Simulation summary

## FeCS₃ (space group R3̄c)
revTPSS results
DOS within ~0.2 eV of E_F: 0.228 states/eV per atom

## PbAl2ZrO6 (space group P4/mmm)
DFT-PBEsol results
lowest optical-branch frequency at the BZ center (negative for an imaginary mode): -249.2 cm⁻¹

## Rb4MoS4 (space group P-43m)
PET-OMat-S (machine-learned potential) results
G_Hill: 7.23 GPa
E_VRH: 18.29 GPa
elastic stiffness coefficient c11: 24.21 GPa
elastic stiffness coefficient c12: 7.30 GPa
elastic stiffness coefficient c44: 6.51 GPa
Poisson's ratio ν_H in the Hill approximation: 0.265

## ordered Cs₀.₅K₀.₅Br (space group P3̄m1), ε_biax = +1.5% in the (0001) plane, all other strains zero
DFT-PBEsol results
lowest optical-branch frequency at the BZ center (negative for an imaginary mode): 48.94 cm⁻¹
one-third of the trace of the high-frequency dielectric tensor: 2.623